{"formula": "NaAgF2", "sg": "No. 194", "xc": "GW (G0W0 from HSE06)", "theoretical largest energy gap near the Fermi level [eV]": 5.018, "theoretical highest occupied to lowest unoccupied eigenvalue gap [eV]": 5.018}
{"formula": "rock-salt CaO", "sg": "No. 225", "case": "Sc-on-Ca substitution, 6.25% Sc", "xc": "r2SCANh", "theoretical largest energy gap near the Fermi level [eV]": 4.700, "theoretical highest occupied to lowest unoccupied eigenvalue gap [eV]": 0.000, "observed": "undoped CaO (rocksalt, Fm-3m): band gap = 6.9 eV"}
{"formula": "BiSO", "sg": "I4/mmm", "case": "neutral O vacancy, 30-atom cell", "xc": "HSE06", "theoretical largest energy gap near the Fermi level [eV]": 0.899, "theoretical highest occupied to lowest unoccupied eigenvalue gap [eV]": 0.899}
{"formula": "AlBAs2", "sg": "No. 1", "case": "S-on-As substitution (site 6 of 6), 1 in 24", "xc": "PBEsol", "theoretical largest energy gap near the Fermi level [eV]": 0.357, "theoretical highest occupied to lowest unoccupied eigenvalue gap [eV]": 0.000}